[r²SCAN on r²SCAN+rVV10 geometries] amorphous Al2O3 surface at a coverage of 7.2 OH per nm², surface O atom (bonded to 3 Al; accepting an H bond from O; 2.9 Å below the adsorbate-free surface's top heavy atom) beside intact adsorbed SiH2, adsorbed at an areal density of 0.90/nm² (remark: one small patch, and a learned potential made the glass; the surface is metastable, as it has a lower form; at best metastable, as a reacted form is lower; a bond of the surface opens): ground-state QTAIM charge of O = -1.64 e, Q_Bader of O (final state, incl. core-hole charge) = -0.95 e